First-principles data

| Crystal | Case | Method | Remark | Result |
|---|---|---|---|---|
| surface-hydroxylated m-HfO2(-111) (2.3 OH_t and 2.3 OH_br per nm²) | C atom (bonded to 3 H and C; 1.6 Å above the adsorbate-free surface's top heavy atom) of intact adsorbed Hf(NEt2)4, coverage 0.57 × 10¹⁴ cm⁻² | HSE06 ΔSCF on r2SCAN+rVV10 geometries | not checked against measurements; at best metastable, as a reacted form is lower | core-level C 1s binding-energy shift (relative to C bonded to 3 H and C in gaseous Hf(NEt2)4) -0.25 eV |
| low-cristobalite SiO2 (101) facet terminated by single silanols at 4.9/nm² | C atom (in C10H16, which has no bond to the surface; bonded to 3 H and C; one of 5 alike) of reacted Sr(C5Me5)2 (split into C10H15Sr (on O) and C10H16 (with H from the slab, with no bond to the surface)), coverage 0.61 × 10¹⁴ cm⁻² | PBEsol ΔSCF on r2SCAN+rVV10 geometries | not checked against measurements; other products may be lower | core-level C 1s binding-energy shift (relative to C bonded to 3 H and C in gaseous Sr(C5Me5)2) 0.11 eV |
| bare Cu(111) surface | C atom (bonded to H and 2 C, and to Cu of the surface; one of 3 alike) of intact adsorbed (1,3-cyclohexadiene)(methylcyclopentadienyl)iridium, coverage 0.67 × 10¹⁴ cm⁻² | PBEsol ΔSCF on r2SCAN+rVV10 geometries | not checked against measurements; partly dissociated, with a bond stretched by over 18% | core-level C 1s binding-energy shift (relative to C bonded to H, 2 C and Ir in gaseous Ir(MeCp)(chd), a mean over 3 such atoms, after adding the adsorbate-free surface's work function) -1.24 eV |
| amorphous Al2O3 bearing 7.2 OH groups per square nanometer | C atom (in C16H41N4Ta; bonded to 2 H, N and C; one of 6 alike) of reacted Ta(NtBu)(NEt2)3 (turned into C16H41N4Ta (with H2 from the slab, on O)), coverage 0.45 × 10¹⁴ cm⁻² | r2SCAN ΔSCF on r2SCAN+rVV10 geometries | not checked against measurements; one small patch, and a learned potential made the glass; the surface is metastable, as it has a lower form; other products may be lower | core-level C 1s binding-energy shift (relative to C bonded to 2 H, N and C in gaseous Ta(NtBu)(NEt2)3, a mean over 6 such atoms) -0.01 eV; initial-state part of the C 1s shift (relative to C bonded to 2 H, N and C in gaseous Ta(NtBu)(NEt2)3, a mean over 6 such atoms) 0.65 eV; final-state (screening) part of the C 1s shift (relative to C bonded to 2 H, N and C in gaseous Ta(NtBu)(NEt2)3, a mean over 6 such atoms) -0.66 eV |
| SiO2/4H-SiC(11-20) structure after nitridation | C atom (bonded to 4 Si at 1.86 to 1.93 Å; 3.7 Å from the defect's centre; 3.8 Å into the 4H-SiC from the interface) at interstitial H (charge -1; 6.8 Å into the 4H-SiC from the interface) in a stack | PBEsol ΔSCF on HSE06 geometries | atoms' shifts narrowly missed their lab check; one small model of the interface | C 1s core-level shift relative to the same atom in the defect-free structure -0.52 eV; initial-state part of the defect-induced C 1s BE shift (same atom, with vs. without the defect) -0.48 eV; final-state relaxation contribution to the C 1s BE shift vs. the same atom with no defect -0.04 eV |
| clean β-Si3N4(0001) surface | C atom (in C2H5; bonded to 2 H and C, and to Si of the surface; one of 2 alike) of reacted GaEt3 (split into C2H5Ga (on N) and 2 × C2H5 (on Si)), coverage 0.67 × 10¹⁴ cm⁻² | HSE06 ΔSCF on r2SCAN+rVV10 geometries | not checked against measurements; the surface is metastable, as it has a lower form; other products may be lower | CLS of C 1s relative to C bonded to 2 H, C and Ga in triethylgallium vapour -0.37 eV |